[WC] ordered Cs0.75Rb0.25Br0.75I0.25 (Amm2, #38) (remark: doubtful: it includes the strain energy of another functional's geometry): energy of mixing from Rb4Br3I and Cs4Br3I in the Cmmm structure = 1.620 meV/atom